F4̄3m TiCoSb (110)/Pnma LaYO₃ (100)
functional: r2SCAN+rVV10
work of separation per unit area: 2.15 J/m2
closest atomic contact across the interface: 1.88 angstrom
dipole potential step across the interface: 1.50 eV

Pd (001) coating on SiC (112̄0) (4H structure)
functional: r2SCAN+rVV10
remark: this method failed its lab check
interface separation energy: 3.59 J/m2
effective work of adhesion min(W_sep, 2γ_metal): 3.59 J/m2
wetting angle: 45 °

Be in place of In at the interface of TiN(001) on InP(001), 1.43×10¹⁴ per cm²
functional: r2SCAN meta-GGA
remark: the Fermi level reaches a band edge; an idealized interface; this method failed its lab check on Si and Ge
ΦBn: 1.05 eV
φB,p: -0.02 eV

Fm3̄m VN (100)/F4̄3m InSb (100)
functional: r2SCAN+rVV10
closest atomic contact across the interface: 2.67 angstrom
dipole potential step across the interface: -0.43 eV

Fm3̄m Na₂S (111)/F4̄3m GaP (111)B interface
functional: r2SCAN+rVV10 with HSE06 band edges
barrier height for holes going from Na₂S to GaP: -1.04 eV
barrier height for electrons going from GaP to Na₂S: 0.33 eV

Te substituting for As at the Al(001)/GaAs(001) interface, As-terminated, 1.56×10¹⁴ atoms/cm²
functional: HSE06 hybrid DFT
remark: the reference site may not be converged; an idealized interface; the same calculation in r2SCAN failed its lab check on Si and Ge
interfacial segregation energy relative to bulk GaAs: -1.06 eV

Cd₀.₆₈₇₅Hg₀.₃₁₂₅Se/ZnTe heterojunction on CdSe₀.₈₇₅Te₀.₁₂₅(001)
functional: HSE06 + spin-orbit coupling
barrier height for electrons going from Cd0.6875Hg0.3125Se to ZnTe: 1.611 eV
barrier height for holes going from Cd0.6875Hg0.3125Se to ZnTe: -0.509 eV
theoretical Eg(Hg₀.₃₁₂₅Cd₀.₆₈₇₅Se): 0.787 eV
theoretical Eg(ZnTe): 1.889 eV

Al0.3125Ga0.6875Sb/Al0.875Ga0.125Sb on GaSb(001)
functional: HSE06 + spin-orbit coupling
barrier height for electrons going from Al₀.₃₁₂₅Ga₀.₆₈₇₅Sb to Al₀.₈₇₅Ga₀.₁₂₅Sb: 0.158 eV
barrier height for holes going from Al₀.₃₁₂₅Ga₀.₆₈₇₅Sb to Al₀.₈₇₅Ga₀.₁₂₅Sb: 0.252 eV
theoretical Eg(Al₀.₃₁₂₅Ga₀.₆₈₇₅Sb): 0.984 eV
theoretical Eg(Al₀.₈₇₅Ga₀.₁₂₅Sb): 1.394 eV

V₃B₂/InGaP₂ (110) Schottky contact
functional: r2SCAN meta-GGA
interface energy: 1.11 J/m2

MoTe₂ monolayer supported on AuIn₂ (111)
functional: r2SCAN+rVV10 with HSE06 band edges
remark: this method failed a lab check: a barrier's change between two contacts, against spectra
Schottky barrier to the conduction band: 0.539 eV
Schottky barrier to the valence band: 0.837 eV

P-3m1 HfS2(0001) on I4/mmm Ba4Sb2O(001)
functional: r2SCAN+rVV10
work of separation per unit area: 0.56 J/m2
closest atomic contact across the interface: 3.08 angstrom
dipole potential step across the interface: 1.51 eV

P6/mmm TiB₂ (0001) on Cmcm Ta₃N₅ (001)
functional: r2SCAN+rVV10 with HSE06 band edges
remark: this method failed a lab check: a barrier's change between two metals on one substrate
Schottky barrier to the conduction band: 0.00 eV
Schottky barrier to the valence band: 2.23 eV

Ni(111) on ZnO(10−10) (wurtzite structure)
functional: r2SCAN+rVV10
remark: this method failed a lab check: a work of adhesion's change between two substrates
interface separation energy: 1.87 J/m2
effective work of adhesion min(W_sep, 2γ_metal): 1.87 J/m2
wetting angle: 104 °

Si₀.₈Ti₀.₂O₁.₇₁N₀.₁₉ gate dielectric on GaN
functional: r2SCAN meta-GGA
remark: a learned potential made the glass
insulator density: 2.420 g/cm³
gate dielectric optical permittivity ε_opt: 2.640

CuPd (110) coating on ZrSiO₄ (100) (zircon type)
functional: r2SCAN+rVV10 with HSE06 band edges
Schottky barrier to the conduction band: 2.28 eV

Fm-3m MgO(100) on I-42d CuAlS2(110)
functional: r2SCAN+rVV10
work of separation per unit area: 0.57 J/m2
closest atomic contact across the interface: 1.79 angstrom
dipole potential step across the interface: -1.32 eV